DFT results

At the HSE06 level, a neutral F interstitial defect in Ba$_{2}$H$_{3}$I in P$\bar{3}$m1 (24-site supercell, all Δμ = 0 relative to the elemental phases) shows a defect formation energy of -2.7 eV.

At the r²SCAN+SOC level, substitutional Zn on the Cu site (next to 8 Al, 1 Cu and 5 Ir) in Al$_{8}$Cu$_{3}$Ir$_{2}$Ni$_{3}$ in P4mm (sublattice concentration 1/6) shows a DOS within ~0.4 eV of E$_{F}$ of 0.326 states/eV per atom.

At the r²SCAN level, substitutional I on the Te site (4-fold site) in Sc$_{3}$Te$_{4}$ in P$\bar{1}$ (sublattice concentration 1/20) shows an a of 4.139 Å, a b-axis length of 7.234 Å, a lattice parameter c of 7.941 Å, a mean distance between the dopant and its 4 nearest neighbours of 3.021 Å and a volume change per atom of 0.037 %.

At the HSE06+D3 level, a 2D sheet of CuC$_{2}$NH$_{2}$Br in P$\bar{1}$ (1 layer thick) shows a calculated minimum direct band gap of 2.120 eV.

At the HSE06 level, substitutional Br on the O site in Al$_{2}$MgO$_{4}$ in I4$_{1}$/amd (sublattice concentration 1/16) (remark: doubtful: it includes the strain energy of another functional's geometry) shows a substitution energy of 9.4 eV.

At the PBEsol level, Ca2MgO3 in P-3m1 shows a Debye temperature (elastic) of 691.9 K.

At the r²SCAN level, a neutral Ir antisite on the Y site in GaIr$_{3}$Y$_{2}$ in R$\bar{3}$m (48 atoms per supercell) shows a mean radial displacement of the defect's first coordination shell (positive outward) of -0.066 Å and a maximum host-atom displacement of 0.323 Å.

At the OFR2 level, a neutral S antisite on the Te site (site 1 of 2) in S$_{5}$SeTe$_{2}$Zn$_{8}$ in P3m1 (64-site supercell, all Δμ = 0 relative to the elemental phases) (remark: doubtful: it includes the strain energy of another functional's geometry) shows a defect formation energy of -0.9 eV.

At the r²SCAN+rVV10 level, a neutral Rh-site vacancy in Ge$_{2}$Ni$_{2}$PdRh in P4mm (24-site supercell, all Δμ = 0 relative to the elemental phases) shows a defect formation energy of 1.3 eV.

At the r²SCAN level, Mg2Pd3Sn3 in P63/mcm shows an E$_{form}$ of -0.5 eV per atom.

At the AM05 level, substitutional Hf on the Mg site in MgO$_{3}$Si post-perovskite (sublattice concentration 1/12) (remark: doubtful: it includes the strain energy of another functional's geometry) shows a substitution energy of 3.6 eV.

According to r²SCAN, the (110) surface of Mg2Ga2Al3 in C2/m (11.2 Å film) (remark: doubtful) has a DOS within ~0.2 eV of E$_{F}$ of 0.311 states/eV per atom.

According to HSE06, a (100) slab of CdHg$_{2}$Se$_{2}$Te in Cmc2$_{1}$ (13.2 Å slab) (remark: doubtful: it includes the strain energy of another functional's geometry) has a surface energy per unit area of 0.1 J/m2.

According to WC, substitutional Nb on the Ta site in O$_{6}$RuSr$_{2}$Ta in Fm$\bar{3}$m (sublattice concentration 1/4) (remark: doubtful: it includes the strain energy of another functional's geometry) has a substitution energy of 0.6 eV.

According to HISS, a (11$\bar{2}$0) slab of Ge$_{4}$SSe$_{4}$Sn in R3m (7.9 Å slab) has a calculated minimum direct band gap of 1.586 eV.

According to PBEsol, the (001) surface of IrCo in I41/amd (3.7 Å film) has a workfunction of 5.4 eV.

At the HSE06 level, Al substituting for Pb (site 1 of 2) in Pb2VO2F5 in P-1 (1 in 8) shows an a of 5.818 Å, a b-axis length of 7.088 Å, a lattice parameter c of 8.256 Å, a mean distance between the dopant and its 8 nearest neighbours of 2.350 Å and a volume change per atom of -0.907 %.

According to HISS, AlHf$_{3}$N in Cmcm has a DOS within ~0.4 eV of E$_{F}$ of 0.365 states/eV per atom.

At the PBEsol+DMFT level, Mg substituting for Ag in Ag3VS3Se in R3m (1 in 12) shows a largest screened d-shell local moment in the paramagnetic phase of 1.161 Bohr magnetons and a maximum instantaneous local moment of a d shell of 1.952 Bohr magnetons.

At the HISS+SOC level, a (010) slab of CdClO$_{2}$Sb in P2$_{1}$/m (10.0 Å slab) shows a calculated band gap of 4.1 eV.

At the PET-OMAD-S (machine-learned potential) level, MoPd2Si3 in Pmc21 shows a mean atomic volume of 14 Å³/atom.

According to HSE06, a (10$\bar{1}$0) slab of CsI$_{3}$V in P6$_{3}$/mmc (6.9 Å slab) (remark: not the ground state) has an ionization potential (IP) of 5.1 eV.

At the PBEsol level, a (010) slab of Ga$_{2}$In$_{2}$STe$_{5}$ in Cm (8.3 Å slab) shows a calculated minimum direct band gap of 1.273 eV.

According to HSE06, a (110) slab of Nb$_{2}$Te$_{3}$ in P2$_{1}$/m (9.5 Å slab) has a calculated band gap of 0.6 eV.